Calculated properties

orthorhombic NaTh₄Ni₄ (space group #59) by r2SCAN+rVV10 => formation energy -0.28 eV atom⁻¹
tetragonal CaHf₂Pd₂ (space group #139) by DFT (r2SCAN) => formation energy -0.61 eV atom⁻¹